First-principles data

calcium fluoride (CaF₂) (#225) (fluorite, sheared on the (001) plane in the [100] direction, all other stresses relaxed to zero) was studied in r2SCAN (remark: past the first instability in r2SCAN), where its bond distance r_Ca–F (bond with the largest elongation, shear strain 21%) equals 2.506 Å.